First-principles data

crystal & symmetry & system & method & remark & result \\
\hline
Hf$_{6}$Zn$_{4}$InPb & I4/mmm & (001) in-plane biaxial strain of +2% & DFT-r2SCAN & - & strain normal to the (001) plane -2.443 % \\
ZrO$_{2}$ & Pbca & - & MACE-MPA-0 (machine-learned potential) & - & energy relative to the P3121 structure -287.9 meV/atom \\
C$_{5}$H$_{13}$N$_{3}$O$_{3}$ & P$\bar{1}$ & (001) in-plane biaxial strain of +2% & HSE06+D3(BJ) & - & calculated smallest direct gap 5.760 eV; energy relative to the unstrained cell 0.783 meV/atom; mean in-plane stress, positive in tension 0.627 GPa \\
Sc4ZrFe5 & P4/mmm & at 6 GPa & DFT-r2SCAN & doubtful & spin polarisation near the Fermi level -48.49 % \\
C$_{8}$H$_{12}$Cl$_{4}$N$_{4}$O$_{2}$V$_{2}$ & P$\bar{1}$ & under an applied pressure of 2 GPa & r²SCAN+D3(BJ) & - & net moment 0.06 μB per atom \\
Ba$_{6}$Ni$_{5}$O$_{15}$ & R32 & under an applied pressure of 6 GPa & PBEsol+DMFT & - & largest lasting moment of a d shell in the paramagnet 1.919 μB; largest instantaneous moment of a d shell 1.948 μB \\
Ba$_{2}$InBiO$_{6}$ & P4/mmm & P4/mmm configuration, 67% heteroatomic pairs & PBE0-1/3 & - & calculated band gap 1.73 eV \\
AuGa & Pnma & - & PET-MAD-S 1.6 (machine-learned potential) & - & shear modulus (Hill average) 24.85 GPa; Young's modulus (Hill average) 68.47 GPa; Poisson's ratio (Hill average) 0.378; longitudinal speed of sound in a polycrystal 3.188 km/s; transverse speed of sound in a polycrystal 1.413 km/s; elastic Debye temperature 181.9 K \\
NaBa$_{3}$Ta$_{2}$O$_{9}$ & P$\bar{3}$m1 & - & DFT-r2SCAN & - & energy of formation -3.00 eV per atom \\
lithium niobate-type MgTiO$_{3}$ & - & uniaxial strain ∥ [1$\bar{1}$00]: +1.5% & MGGAC & - & hole mass (harmonic mean over directions) 2.074 m_e \\
ScCo$_{2}$C & P6$_{2}$22 & uniaxial strain ∥ [1$\bar{1}$00]: +2.4% & DFT-PBEsol & - & volume 11.2 Å³ per atom \\
MgZrCo2 & Fm-3m & +3% biaxial strain in the (110) plane & DFT-PBEsol & - & volume 14.6 Å³ per atom \\
Mg$_{2}$Sc$_{2}$Hf & I4/mmm & with the lattice vectors of Mg$_{2}$Sc$_{2}$Ti & revTPSS & - & density of states within about 0.2 eV of the Fermi level 0.817 states/eV per atom \\
ordered PdSe$_{0.875}$S$_{0.125}$ & P1 & - & DFT-PBEsol & doubtful: the average over energy may be far from the value at the Fermi level itself, and can even change the other way & density of states within about 0.4 eV of the Fermi level 0.375 states/eV per atom \\
Ta$_{7}$Ir & Pm$\bar{3}$ & - & M06-SX & - & density of states within about 0.2 eV of the Fermi level 0.428 states/eV per atom \\
La$_{2}$PtBi$_{2}$ & P6$_{3}$/mmc & - & DFT-HSE06 & doubtful: it includes the strain energy of another functional's geometry & energy of formation -1.22 eV per atom \\